DFT results

Formula & Symmetry & Theory & Result \\
\hline
Nd2Fe15Al2 & R-3m & r2SCAN meta-GGA & shear modulus 50.4 GPa; Young's modulus 132 GPa; Poisson ratio 0.31; density 7.16 g/cm³; hydrostatic bulk modulus 116 GPa; universal anisotropy index 0.33 \\
K$_{4}$YNp$_{3}$Se$_{8}$ & R-3m & r2SCAN+rVV10 & sizes of spin moments (with spin-orbit coupling, Np) 3.61 μB; net spin moment (with spin-orbit coupling) 11.64 μB per formula unit \\